DFT results

r2SCAN+SOC gives the point defect Zn_Ir^{×} in IrAg2Zn5 [No. 12] (32-site supercell) an electronic DOS in a window of about ±0.4 eV centered on the Fermi energy of 0.283 states/eV per atom.